First-principles data

InBi (indium bismuthide) (#129), germanium on the indium site (GeIn), 25% Ge
functional: DFT (PBEsol)
unit-cell edge length a: 4.902 angstrom
unit cell dimension c: 4.739 angstrom
average distance from the dopant site to its 12 nearest neighbors: 3.436 angstrom
relative change in volume per atom: -2.284 %

Ge1 N8 Si5 (#82), neutral vacant silicon site (VSi) (site 2 of 2), 28-atom cell, from the pure elements
functional: DFT (PBE)
defect formation energy: 9.75 eV